DFT (r2SCAN) gives Mg2SnBeSe4 (C2/m) a Be-site bond length averaged over the 6 nearest neighbours of 2.637 angstrom.